DFT results

crystal; symmetry; method; result
triclinic Zr2Te4O11Cl2; P-1; r²SCAN + SOC; "valence-band spin splitting Δv 0.00 meV; valence-band spin-splitting coefficient α 0.00 eV Å; CB spin splitting 0.00 meV; spin-splitting coefficient α for conduction electrons 0.00 eV Å"
tetragonal Rb3Tl2Cl3F2; I4/mmm; r²SCAN + SOC; "valence-band spin splitting Δv 0.00 meV; valence-band spin-splitting coefficient α 0.00 eV Å; CB spin splitting 0.00 meV; spin-splitting coefficient α for conduction electrons 0.00 eV Å"
orthorhombic Cs2VO4H; Cmc21; r²SCAN + SOC; "valence-band spin splitting Δv 11 meV; CB spin splitting 2 meV"
monoclinic C6H4Br2S; P21/c; r²SCAN + SOC; "valence-band spin splitting Δv 0.00 meV; valence-band spin-splitting coefficient α 0.00 eV Å; CB spin splitting 0.00 meV; spin-splitting coefficient α for conduction electrons 0.00 eV Å"
tetragonal Pa2MoO6; I4/mmm; r²SCAN + SOC; "valence-band spin splitting Δv 0.00 meV; valence-band spin-splitting coefficient α 0.00 eV Å; CB spin splitting 0.00 meV; spin-splitting coefficient α for conduction electrons 0.00 eV Å"
Rb2Ag2PdCl6; C2/m; r²SCAN + SOC; "valence-band spin splitting Δv 0.00 meV; valence-band spin-splitting coefficient α 0.00 eV Å; CB spin splitting 0.00 meV; spin-splitting coefficient α for conduction electrons 0.00 eV Å"
Cs3Ag2ScCl8; P-3m1; r²SCAN + SOC; "valence-band spin splitting Δv 0.00 meV; valence-band spin-splitting coefficient α 0.00 eV Å; CB spin splitting 0.00 meV; spin-splitting coefficient α for conduction electrons 0.00 eV Å"
orthorhombic CsBi2CuS4; Cmc21; r²SCAN + SOC; "valence-band spin splitting Δv 0.00 meV; CB spin splitting 28 meV; spin-splitting coefficient α for conduction electrons 0.77 eV Å"
NaLi3V4O12; C2; r²SCAN + SOC; "valence-band spin splitting Δv 0.00 meV; CB spin splitting 1 meV"
K2Pt(IO3)6; R-3; r²SCAN + SOC; "valence-band spin splitting Δv 0.00 meV; valence-band spin-splitting coefficient α 0.00 eV Å; CB spin splitting 0.00 meV; spin-splitting coefficient α for conduction electrons 0.00 eV Å"
monoclinic Rb5ClF4; C2/m; r²SCAN + SOC; "valence-band spin splitting Δv 0.00 meV; valence-band spin-splitting coefficient α 0.00 eV Å; CB spin splitting 0.00 meV; spin-splitting coefficient α for conduction electrons 0.00 eV Å"
C20H22N2O; P1; r²SCAN + SOC; "valence-band spin splitting Δv 0.00 meV; CB spin splitting 0.00 meV"
rhombohedral C20H13I; R-3; r²SCAN + SOC; "valence-band spin splitting Δv 0.00 meV; valence-band spin-splitting coefficient α 0.00 eV Å; CB spin splitting 0.00 meV; spin-splitting coefficient α for conduction electrons 0.00 eV Å"
orthorhombic NaTaSb2O8; Cmmm; r²SCAN + SOC; "valence-band spin splitting Δv 0.00 meV; valence-band spin-splitting coefficient α 0.00 eV Å; CB spin splitting 0.00 meV; spin-splitting coefficient α for conduction electrons 0.00 eV Å"
K2Hf2S5; C2/c; r²SCAN + SOC; "valence-band spin splitting Δv 0.00 meV; valence-band spin-splitting coefficient α 0.00 eV Å; CB spin splitting 0.00 meV; spin-splitting coefficient α for conduction electrons 0.00 eV Å"
rhombohedral In(OH)3 (indium trihydroxide); R-3; r²SCAN + SOC; "valence-band spin splitting Δv 0.00 meV; valence-band spin-splitting coefficient α 0.00 eV Å; CB spin splitting 0.00 meV; spin-splitting coefficient α for conduction electrons 0.00 eV Å"
triclinic C17H10Br2O4S; P-1; r²SCAN + SOC; "valence-band spin splitting Δv 0.00 meV; valence-band spin-splitting coefficient α 0.00 eV Å; CB spin splitting 0.00 meV; spin-splitting coefficient α for conduction electrons 0.00 eV Å"
Na3TcO5; P3121; r²SCAN + SOC; "valence-band spin splitting Δv 2 meV; CB spin splitting 0.00 meV"
tetragonal FrAuBr3; I4/mmm; r²SCAN + SOC; "valence-band spin splitting Δv 0.00 meV; valence-band spin-splitting coefficient α 0.00 eV Å; CB spin splitting 0.00 meV; spin-splitting coefficient α for conduction electrons 0.00 eV Å"
K3MgCl5; I4/mcm; r²SCAN + SOC; "valence-band spin splitting Δv 0.00 meV; valence-band spin-splitting coefficient α 0.00 eV Å; CB spin splitting 0.00 meV; spin-splitting coefficient α for conduction electrons 0.00 eV Å"
C15H14F2N2Si; P-1; r²SCAN + SOC; "valence-band spin splitting Δv 0.00 meV; valence-band spin-splitting coefficient α 0.00 eV Å; CB spin splitting 0.00 meV; spin-splitting coefficient α for conduction electrons 0.00 eV Å"
tetragonal Na2HgSnSe4; I-4; r²SCAN + SOC; "valence-band spin splitting Δv 6 meV; valence-band spin-splitting coefficient α 0.16 eV Å; CB spin splitting 0.00 meV"
monoclinic C14H8O4; P21/c; r²SCAN + SOC; "valence-band spin splitting Δv 0.00 meV; valence-band spin-splitting coefficient α 0.00 eV Å; CB spin splitting 0.00 meV; spin-splitting coefficient α for conduction electrons 0.00 eV Å"
triclinic C16H19IO3S; P-1; r²SCAN + SOC; "valence-band spin splitting Δv 0.00 meV; valence-band spin-splitting coefficient α 0.00 eV Å; CB spin splitting 0.00 meV; spin-splitting coefficient α for conduction electrons 0.00 eV Å"
monoclinic C6H2NF5; Cc; r²SCAN + SOC; "valence-band spin splitting Δv 0.00 meV; CB spin splitting 0.00 meV"
monoclinic Rb2Si2S5; C2/c; r²SCAN + SOC; "valence-band spin splitting Δv 0.00 meV; valence-band spin-splitting coefficient α 0.00 eV Å; CB spin splitting 0.00 meV; spin-splitting coefficient α for conduction electrons 0.00 eV Å"
orthorhombic Rb5TaS4F2; Amm2; r²SCAN + SOC; "valence-band spin splitting Δv 0.00 meV; CB spin splitting 5 meV; spin-splitting coefficient α for conduction electrons 0.08 eV Å"
hexagonal Mg2Ni3O8; P63mc; r²SCAN + SOC; "valence-band spin splitting Δv 0.00 meV; CB spin splitting 0.00 meV"
triclinic C34H32N2O4; P-1; r²SCAN + SOC; "valence-band spin splitting Δv 0.00 meV; valence-band spin-splitting coefficient α 0.00 eV Å; CB spin splitting 0.00 meV; spin-splitting coefficient α for conduction electrons 0.00 eV Å"
trigonal LaRhTeO6; P-31c; r²SCAN + SOC; "valence-band spin splitting Δv 0.00 meV; valence-band spin-splitting coefficient α 0.00 eV Å; CB spin splitting 0.00 meV; spin-splitting coefficient α for conduction electrons 0.00 eV Å"
rhombohedral NaAg2YCl6; R3; r²SCAN + SOC; "valence-band spin splitting Δv 12 meV; valence-band spin-splitting coefficient α 0.15 eV Å; CB spin splitting 0.00 meV"
C11H12N2O2; P-1; r²SCAN + SOC; "valence-band spin splitting Δv 0.00 meV; valence-band spin-splitting coefficient α 0.00 eV Å; CB spin splitting 0.00 meV; spin-splitting coefficient α for conduction electrons 0.00 eV Å"